{"compound": "Y₅ZrN₄F₄", "space_group": "R-3m", "method": "r²SCAN+D4", "lowest principal plasma energy [eV]": 0.06, "second-highest principal plasma energy divided by the highest": 1, "flat-surface solar absorptance [%]": 47}